Computed values

DFT (r2SCAN) predicts that trigonal titanium dioxide in P3221 has a formation energy of -3.19 eV per atom. As measured, TiO2 (phase not stated) has a formation enthalpy of -918 kJ/mol (298 K).
r2SCAN+U+rVV10 gives Mn3PdO8 in R-3m a formation energy of -1.44 eV per atom.
r2SCAN+D4 predicts that trigonal Zr2PI2 in P-3m1 has a formation energy of -1.35 eV per atom.
r2SCAN+rVV10 gives beta-Ag2Te in P21/c a formation energy of -0.08 eV per atom. When it is measured, the formation enthalpy is -37.2 kJ/mol (298 K).